Computed values

When a Rh₄PtGa₅(110) slab (P4/mmm) (film thickness 8.3 Å) is calculated with HSEsol, the work function is 4.84 eV.
We ran WC on PbNbO₃ (Pm3̄m) and found that its N(E) within ~0.4 eV of EF is 0.391 states/eV per atom.
We ran r²SCAN on a Fe atom occupying a Ni lattice site (site 2 of 2) in kagome-staircase Ni₃V₂O₈ (1-in-6 replacement) and found that its substitutional energy is -0.29 eV.
We ran r²SCAN on Mg6PtGa2 (P-62m) and found that its N(E) within ~0.4 eV of EF is 0.333 states/eV per atom.